Calculated properties

surface-fluorinated MgO(111) with an initial bridging F density of 13.1 nm⁻² and 2 additional F in place of each of 4.4 O per nm², reaction O(surface) + F2(g) → 2 F(surface) + 1/2 O2(g), 0.92 nm² surface cell; r2SCAN+rVV10 (remark: not checked against measurements; a rebuilt layer, which a real surface needn't reach); avg. reaction energy, zero to current coverage -4.72 eV
clean tungsten (110) surface, reaction Mo(CO)6 → Mo(CO)5* + CO* at a full inhibitor layer of 1,2,4-triazole (bound by triazole → C2H3N3*; 2.7 per nm²), 1.48 nm² supercell; r2SCAN+rVV10 (remark: not checked against measurements; an unconfirmed saddle); E$_{TS}$ relative to the separated reactants -0.99 eV; inhibitor-induced shift in transition-state energy (inhibited minus uninhibited surface, each at its best site) 4.62 eV
diamond cubic silicon, N$_\text{i}$ center, spin-polarized, total moment 1 μB at charge state 0 and 0 μB at charge state -1, not the lowest-energy structure but a metastable one at charge state 0; r²SCAN (remark: this method missed its lab check); (0/-) acceptor level above the valence band 0.15 eV; (0/-) acceptor level below the conduction band 0.62 eV
homogeneous gas reaction in which WF6 and AlCl3 swap ligands to yield WClF5 and AlCl2F; r2SCAN-D4//ωB97X-D3(BJ) (remark: not checked against measurements; a lower saddle may exist); enthalpy change at 298 K from the separated reactants to the singlet activated complex of step 1 of 2 3.8 kJ/mol